Calculated properties

| Crystal | System | Method | Remark | ⁶⁷Zn C_Q [MHz] |
|---|---|---|---|---|
| InGaZnO₄ in a low-density amorphous state at 4.75 g/cm³ | Zn atom (bonded to 4 O at 1.95 to 2.01 Å), melt-quench model no. 6, without defects | HSE06 on r2SCAN geometries | such values missed their lab check; a learned potential made the glass | 31.5 |